First-principles data

We ran PET-MAD-S 1.6 (machine-learned potential) on KAgO2 (Pmmm, #47) (-1% biaxial strain parallel to (001)) and found that its volume is 15.3 Å³ per atom.
We ran PET-MAD-S 1.6 (machine-learned potential) on LaRu2GeSi (I4mm, #107) (+2.25% biaxial strain parallel to (001)) and found that its volume is 18.7 Å³ per atom.
We ran MACE-MPA-0 (machine-learned potential) on InAl3BAs5 (Cm, #8) and found that its volume is 22.5 Å³ per atom.
When NbW2AgAl5 (C2, #5) is calculated with DFT-PBEsol (remark: doubtful: it relaxed to a cell whose proportions differ from the given one's by over 8%), the volume is 15.8 Å³ per atom.
When Sr3In2Ge4 (C2/m) is calculated with PET-OMAD-S (machine-learned potential), the volume is 26.0 Å³ per atom.
We ran DFT-r2SCAN on LaY2RhPd2Si3 (Amm2) and found that its volume is 19.1 Å³ per atom.
We ran DFT-r2SCAN on W3Ga (Pm-3n) and found that its volume is 15.4 Å³ per atom.
When Nb16CuPt (Cmmm) is calculated with DFT-HSE06, the volume is 17.3 Å³ per atom.